Computed values

[transition-state theory on rev-vdW-DF2//r²SCAN+rVV10] pristine TiN(100), reaction WF6 → WF5* + F* at a full inhibitor layer of acetic acid (bound by AcOH → C2H3O2* + ½ H2; 5.6 per nm²), 10 Pa gas pressure, 1.78 nm² cell (remark: not checked against measurements; from a constrained structure, not a true saddle; other bonds change too; the inhibitors move aside, over an unknown barrier; with estimated vibrations): common logarithm of the rate coefficient for the reverse process (per second) at 400 °C = 7.1
[transition-state theory on optB88-vdW//r²SCAN+rVV10] bare Mo(110), reaction Mo(cht)(CO)3 → Mo(cht)(CO)2* + CO* (Mo(cht)(CO)3 = tricarbonyl(cycloheptatriene)molybdenum) at a full inhibitor layer of trimethoxy(propyl)silane (bound by Si(nPr)(OMe)3 → SiC5H13O2* + CH2O* + ½ H2; 2.0 per nm²), less one molecule per cell,, 1.54 nm² cell, gas at 10 Pa (remark: not checked against measurements; a spectator ligand has slipped on or left its metal; an unconfirmed saddle; the inhibitors move aside, over an unknown barrier; with estimated vibrations): common logarithm of the rate coefficient for the reverse process (per second) at 250 °C = 13.0, log10 of the reaction probability per impingement at T = 250 °C = 0.0
[transition-state theory on rev-vdW-DF2//r²SCAN+rVV10] clean W(110) surface, reaction Hf(NMe2)4 → C8H23HfN4* + H* (by C-H scission; Hf(NMe2)4 = tetrakis(dimethylamido)hafnium) at a full inhibitor layer of C6H6 (bound by C6H6 → C6H5* + ½ H2; 2.7 per nm²), 10 Pa gas pressure, 1.48 nm² cell (remark: not checked against measurements; a product has no bond to the surface, and might desorb; with estimated vibrations): common logarithm of the rate coefficient for the reverse process (per second) at 250 °C = 8.4
[transition-state theory on r²SCAN+rVV10] clean Ru(0001) surface, reaction RuO4 → RuO3* + O* at a full inhibitor layer of (dimethylamino)trimethylsilane (bound by SiMe3(NMe2) → SiC5H14N* + ½ H2; 1.9 per nm²), 10 Pa gas pressure, 1.57 nm² cell (remark: not checked against measurements; from a constrained structure, not a true saddle; the inhibitors move aside, over an unknown barrier; with estimated vibrations): common logarithm of the rate coefficient for the reverse process (per second) at 250 °C = 10.8, log10 of the reaction probability per impingement at T = 250 °C = 0.0
[transition-state theory on HSE06-D3(BJ)//r²SCAN+rVV10] amorphous Si3N4 with surface densities of 4.3 NH2 and 4.3 NH per nm², reaction N-H* + MoCl5 → N-MoCl4* + HCl at a full inhibitor layer of 2,2,6,6-tetramethyl-3,5-heptanedione (enol) (bound by Hthd + NH2* → C11H19O2* + NH3; 1.7 per nm²), 10 Pa gas pressure, 1.16 nm² cell (remark: not checked against measurements; a higher saddle may lie on the way; from a constrained structure, not a true saddle; its edge-sharing tetrahedra may be unusually reactive; one patch of a glass that a learned potential made; the by-product is still bonded; the slab has a lower form; with estimated vibrations): common logarithm of the rate coefficient for the reverse process (per second) at 400 °C = 11.3
[transition-state theory on optB88-vdW//r²SCAN+rVV10] OH-terminated amorphous Al2O3 (7.2 OH nm⁻²), reaction O-H* + Mo(NMe2)4 → O-Mo(NMe2)3* + HNMe2 (Mo(NMe2)4 = tetrakis(dimethylamido)molybdenum) at a full inhibitor layer of bis(dimethylamino)dimethylsilane (bound by SiMe2(NMe2)2 + H* → SiC4H12N* + C2H7N; 1.8 per nm²), 10 Pa gas pressure, 1.11 nm² cell (remark: not checked against measurements; from a constrained structure, not a true saddle; its electronic state is in doubt; one patch of a glass that a learned potential made; the slab has a lower form; with estimated vibrations): common logarithm of the rate coefficient for the reverse process (per second) at 250 °C = 10.5
[transition-state theory on ωB97M-V//r²SCAN+rVV10] OH-terminated amorphous HfO2 (6.7 OH nm⁻²), reaction O-H* + Hf(NEtMe)4 → O-Hf(NEtMe)3* + HNEtMe (Hf(NEtMe)4 = tetrakis(ethylmethylamido)hafnium) at a full inhibitor layer of (dimethylamino)trimethylsilane (bound by SiMe3(NMe2) + H* → SiC3H9* + C2H7N; 2.5 per nm²), less one molecule per cell,, 10 Pa gas pressure, 1.19 nm² cell (remark: not checked against measurements; one patch of a glass that a learned potential made; the top may be a constrained point on the way into the layer; with estimated vibrations): common logarithm of the rate coefficient for the reverse process (per second) at 250 °C = 2.4, log10 of the reaction probability per impingement at T = 250 °C = -4.4
[transition-state theory on r²SCAN+rVV10] clean Pt(111) surface, reaction MoO2Cl2 → MoO2Cl* + Cl* at a full inhibitor layer of (dimethylamino)trimethylsilane (bound by SiMe3(NMe2) → SiC5H14N* + ½ H2; 1.8 per nm²), less one molecule per cell,, 10 Pa gas pressure, 1.67 nm² cell (remark: not checked against measurements; an unconfirmed saddle; with estimated vibrations): common logarithm of the rate coefficient for the reverse process (per second) at 400 °C = 11.0, log10 of forward reaction events per site per second at 400 °C, disregarding the reverse reaction = 4.2
[transition-state theory on ωB97M-V//r²SCAN+rVV10] OH-terminated amorphous TiO2 (4.1 OH nm⁻²), reaction C6H11O* + H2 → C6H12O + H* at a full inhibitor layer of 3-hexyne (bound by hexyne + H* → C6H11*; 2.7 per nm²), 10 Pa gas pressure, 1.46 nm² cell (remark: r2SCAN+rVV10 missed its lab check on layers' densities and losses; one patch of a glass that a learned potential made): common logarithm of the rate coefficient for the reverse process (per second) at 250 °C = 9.2, kB T² d ln k_des/dT for the gaseous product at 250 °C = 0.87 eV, log10(k_des/s⁻¹) of the gaseous product at 250 °C = 9.8
[transition-state theory on optB88-vdW//r²SCAN+rVV10] amorphous SiO2 with a methylated surface, used as a model of SiOCH, having 2.8 Si-CH3 and 1.4 OH per square nanometer, reaction O-H* + MoCl5 → O-MoCl4* + HCl at a full inhibitor layer of bis(dimethylamino)dimethylsilane (bound by SiMe2(NMe2)2 + H* → SiC4H12N* + C2H7N; 0.7 per nm²), 10 Pa gas pressure, 1.45 nm² cell (remark: not checked against measurements; its electronic state is in doubt; one patch of a glass that a learned potential made; the slab may have a lower form; with estimated vibrations): common logarithm of the rate coefficient for the reverse process (per second) at 400 °C = 4.5, log10 of the reaction probability per impingement at T = 400 °C = -14.9
[transition-state theory on optB88-vdW//r²SCAN+rVV10] clean Cu(111) surface, reaction Hf(NMe2)4 → C8H23HfN4* + H* (by C-H scission; Hf(NMe2)4 = tetrakis(dimethylamido)hafnium) at a full inhibitor layer of pyridine (bound by pyridine → C5H4N* + ½ H2; 4.7 per nm²), 10 Pa gas pressure, 1.48 nm² cell (remark: not checked against measurements; a product has no bond to the surface, and might desorb; the inhibitors move aside, over an unknown barrier; with estimated vibrations): common logarithm of the rate coefficient for the reverse process (per second) at 250 °C = 7.3
[transition-state theory on rev-vdW-DF2//r²SCAN+rVV10] clean Co(0001) surface, reaction Hf(NMe2)4 → C8H23HfN4* + H* (by C-H scission; Hf(NMe2)4 = tetrakis(dimethylamido)hafnium) at a full inhibitor layer of 3-hexyne (bound by hexyne → C6H9* + ½ H2; 3.4 per nm²), 10 Pa gas pressure, 1.47 nm² cell (remark: not checked against measurements; a higher saddle may lie on the way; a product has no bond to the surface, and might desorb; with estimated vibrations): common logarithm of the rate coefficient for the reverse process (per second) at 250 °C = 2.5
[transition-state theory on rev-vdW-DF2//r²SCAN+rVV10] a-WO3 with 4.1 OH/nm² (W native oxide model), reaction MoCl5 → MoCl4* + Cl* at a full inhibitor layer of (dimethylamino)trimethylsilane (bound by SiMe3(NMe2) + H* → SiC3H9* + C2H7N; 2.7 per nm²), 10 Pa gas pressure, 1.46 nm² cell (remark: not checked against measurements; a higher saddle may lie on the way; a surface atom is drawn up, over an unknown barrier; an unconfirmed saddle; one patch of a glass that a learned potential made; with estimated vibrations): common logarithm of the rate coefficient for the reverse process (per second) at 400 °C = 4.9
[transition-state theory on r²SCAN+rVV10] native oxide of Co metal (wurtzite CoO(0001) model, 5.7 bridging OH groups per nm²), reaction [C6H6N]* + Hf(NMe2)4 → NMe2* + [C6H6N]Hf(NMe2)3 (Hf(NMe2)4 = tetrakis(dimethylamido)hafnium) at a full inhibitor layer of aniline (bound by aniline + OH* → C6H6N* + H2O; 3.6 per nm²), less one molecule per cell,, 10 Pa gas pressure, 1.40 nm² cell (remark: not checked against measurements; a higher saddle may lie on the way; from a constrained structure, not a true saddle; in the adsorbed product the ligand only bridges to the surface; the products lie above the transition state; the top may be a constrained point on the way into the layer; with estimated vibrations): common logarithm of the rate coefficient for the reverse process (per second) at 250 °C = 9.1
[transition-state theory on optB88-vdW//r²SCAN+rVV10] OH-terminated amorphous InGaZnO4 (6.9 OH nm⁻²), reaction O-H* + Ru(EtCp)2 → O-Ru(EtCp)* + EtCpH (Ru(EtCp)2 = bis(ethylcyclopentadienyl)ruthenium), 10 Pa gas pressure, 1.16 nm² cell (remark: r2SCAN+rVV10 missed its lab check on sticking probabilities; one patch of a glass that a learned potential made; the slab has a lower form): common logarithm of the rate coefficient for the reverse process (per second) at 250 °C = 7.4, log10 of the reaction probability per impingement at T = 250 °C = -13.1